| Compound | System | Method | Remark | Result |
|---|---|---|---|---|
| pristine monoclinic HfO$_{2}$(001) | F atom (bonded to 2 Hf of the surface; one of 3 alike) of reacted NF3 (split into N (on O) and 3 × F (on Hf)), coverage 0.95 per nm² | HSE06 ΔSCF on r2SCAN+rVV10 geometries | not checked against measurements; the surface is metastable, as it has a lower form; other products may be lower | F 1s core-electron binding energy shift (ΔCEBE) relative to F bound to N in an isolated NF$_{3}$ molecule -4.35 eV |
| hydroxylated α-Al2O3(0001), with 15.3 bridging OH per nm² | F atom (in a molecule with no bond to the surface; bonded to H; accepting 2 H bonds from O, donating an H bond to O) of intact adsorbed HF, coverage 0.73 per nm² | PBEsol ΔSCF on r2SCAN+rVV10 geometries | not checked against measurements | F 1s core-electron binding energy shift (ΔCEBE) relative to F bound to H in an isolated HF molecule -4.58 eV |
| bare anatase TiO2(101) | F atom (bonded to Ti of the surface; F-surface Ti 1.95 Å) of reacted NF3 (split into NO (with O from the slab, with no bond to the surface) and 3 × F (on Ti)), coverage 0.86 per nm² | r2SCAN ΔSCF on r2SCAN+rVV10 geometries | not checked against measurements; other products may be lower; less sure, as electrons probably drifted into a level that the hole pulls down | F 1s core-electron binding energy shift (ΔCEBE) relative to F bound to N in an isolated NF$_{3}$ molecule -5.00 eV; final-state term of ΔBE(F 1s) vs. gas-phase NF$_{3}$ (reference F bonded to N) -2.87 eV |